DFT results

tetragonal Mg-Pd-Bi compound MgPd<sub>2</sub>Bi in P4/mmm, tetragonal | DFT-r2SCAN | calculated band gap with spin-orbit coupling 0.00 eV
monoclinic Y-Pt-Ga compound Y<sub>2</sub>PtGa<sub>3</sub> in Cm, monoclinic | DFT-r2SCAN | calculated band gap with spin-orbit coupling 0.00 eV
WMo3Fe8 in P3m1 | DFT-r2SCAN | calculated band gap with spin-orbit coupling 0.00 eV
orthorhombic Ti-Bi compound Ti<sub>3</sub>Bi in Cmcm, orthorhombic | DFT-r2SCAN | calculated band gap with spin-orbit coupling 0.00 eV [expt.: Ti3Bi (phase not stated): band gap 0 eV (a metal, no gap)]
cubic hafnium rhodium silicide Hf<sub>4</sub>Rh<sub>7</sub>Si<sub>6</sub> in Im-3m, cubic | DFT-r2SCAN | calculated band gap with spin-orbit coupling 0.00 eV
Ca3Ag2Zn2Sb4 in P-3m1 | r2SCAN+rVV10 | calculated band gap with spin-orbit coupling 0.00 eV
trigonal barium silver plutonium oxide Ba<sub>3</sub>Ag<sub>2</sub>PuO<sub>9</sub> in P-3m1, trigonal | DFT-r2SCAN | calculated band gap with spin-orbit coupling 0.00 eV
rhombohedral La<sub>2</sub>SbAs in R-3m, rhombohedral | DFT-HSE06 | calculated band gap with spin-orbit coupling 0.00 eV